DFT results

* Ge3As2Se6 (space group R-3m, No. 166), (01-111) slab, terminated by Se over Ge3As2Se4, from the bulk band edges: r²SCAN+rVV10 ionization energy 4.56 eV